| compound | symmetry | case | functional | remark | result |
|---|---|---|---|---|---|
| Cu₂ZnSiSe₂Te₂ | C2, monoclinic | arsenic incorporated on the tellurium sublattice (As_{Te}), substituted fraction x = 1/12 | r2SCAN meta-GGA | - | substitutional energy 0.51 eV |
| V₃Mo₃Sb₂ | R32, rhombohedral | - | PET-OMAD-S (machine-learned potential) | without LO-TO splitting | ω_max(Γ) 268 cm^-1 |